DFT results

LDA gives P42/nmc Hf0.5Zr0.5O2 containing 6.25 cation% Gd, 3.12 cation% Ce and compensating vacancies on 1.56% of O sites (fully relaxed, single Zr15Hf14Gd2CeO63 SQS) (remark: not checked against measurements) a shortest pseudocubic lattice parameter of 5.053 Å, an intermediate pseudocubic lattice constant of 5.071 Å and a length of the longest pseudocubic cell edge of 5.100 Å.